## α-cristobalite SiO2(101) with 4.9 Si-H per nm², surface Si atom (bonded to 4 O; 1.5 Å below the surface's top heavy atom; one of 4 alike)
r2SCAN ΔSCF on r2SCAN+rVV10 geometries results
remark: its lab check passed, but had no case like this
vacuum-referenced Si 2p3/2 core-level binding energy calibrated against one experimental peak: 108.37 eV